{"compound": "LaIr2B2N", "space_group": "I4/mmm, #139", "system": "+1.6% [001] uniaxial strain, lateral dimensions fixed", "method": "SevenNet-0 (machine-learned potential)", "lowest optical phonon at the zone centre (negative if imaginary) [cm⁻¹]": 62.89}
{"compound": "SrPtP2", "space_group": "P2/m, #10", "system": "same cell size and shape as SrPtAs2", "method": "r2SCAN", "lowest optical phonon at the zone centre (negative if imaginary) [cm⁻¹]": 78.19}
{"compound": "Y2ScIn2", "space_group": "Immm, #71", "method": "PBEsol", "lowest optical phonon at the zone centre (negative if imaginary) [cm⁻¹]": 50.10, "electron-phonon coupling constant λ": 0.400, "electrons' mean free path at 300 K [nm]": 3.086}
{"compound": "RuPdAs", "space_group": "P4/nmm", "method": "PET-MAD-S 1.6 (machine-learned potential)", "lowest optical phonon at the zone centre (negative if imaginary) [cm⁻¹]": 41.93}
{"compound": "SrMn2As2", "space_group": "P-3m1, #164", "system": "same cell size and shape as SrMn2P2", "method": "PET-OMat-S (machine-learned potential)", "lowest optical phonon at the zone centre (negative if imaginary) [cm⁻¹]": 124.4}
{"compound": "TiOs2Sn", "space_group": "Fm-3m, #225", "system": "same cell size and shape as TiOs2Ge", "method": "PBEsol", "lowest optical phonon at the zone centre (negative if imaginary) [cm⁻¹]": 210.4}
{"compound": "KTaF6", "space_group": "Fm-3m", "system": "on the lattice of RbTaF6", "method": "HSE06", "lowest optical phonon at the zone centre (negative if imaginary) [cm⁻¹]": 46.80}
{"compound": "SrMg2H6", "space_group": "P4/mmm, #123", "system": "at a pressure of 4 GPa", "method": "MACE-MPA-0 (machine-learned potential)", "lowest optical phonon at the zone centre (negative if imaginary) [cm⁻¹]": 158.1}
{"compound": "CoNiCuAl3", "space_group": "Amm2", "method": "PBEsol", "lowest optical phonon at the zone centre (negative if imaginary) [cm⁻¹]": 107.7}
{"compound": "Ga3NO3", "space_group": "R-3m, #166", "method": "r2SCAN", "lowest optical phonon at the zone centre (negative if imaginary) [cm⁻¹]": 82.48, "mean lattice thermal conductivity at 300 K [W/(m K)]": 16.56, "lattice thermal conductivity across the c axis at 300 K [W/(m K)]": 16.20, "lattice thermal conductivity along the c axis at 300 K [W/(m K)]": 17.27, "mean lattice thermal conductivity at 300 K with a single isotope of each element [W/(m K)]": 16.72}
{"compound": "SrN6", "space_group": "Fddd, #70", "system": "at a pressure of 2.5 GPa", "method": "AM05", "lowest optical phonon at the zone centre (negative if imaginary) [cm⁻¹]": 44.60}
{"compound": "CsScCdI6", "space_group": "P312, #149", "method": "LDA", "lowest optical phonon at the zone centre (negative if imaginary) [cm⁻¹]": 22.36}
{"compound": "Al5N2P2Sb", "space_group": "R3m", "system": "+0.75% uniaxial strain along [11-20]", "method": "PET-OMat-S (machine-learned potential)", "lowest optical phonon at the zone centre (negative if imaginary) [cm⁻¹]": 54.23}
{"compound": "LaTi2SnC", "space_group": "P4/mmm", "method": "PBEsol", "lowest optical phonon at the zone centre (negative if imaginary) [cm⁻¹]": -75.30}
{"compound": "Lu2SSeH2", "space_group": "P-3m1, #164", "method": "MACE-MPA-0+D3(BJ) (machine-learned potential)", "lowest optical phonon at the zone centre (negative if imaginary) [cm⁻¹]": 77.73}
{"compound": "Zn2SbBr", "space_group": "I-42d, #122", "method": "PBEsol", "lowest optical phonon at the zone centre (negative if imaginary) [cm⁻¹]": 32.68}